Simulation summary

Ni2O(OH)2 (R-3m); r2SCAN+U+rVV10; bulk modulus 98 GPa